Formula & Symmetry & Method & Atomic volume [A^3/atom] \\
\hline
NiMnFeF$_6$ & P312, no. 149 & DFT (PBE) & 12.2 \\